First-principles data

Compound, Space group, Method, ρλ product along the least favorable axis [×10⁻¹⁶ Ω m²]
CoZn₃, P6₃/mmc, r²SCAN, 28.3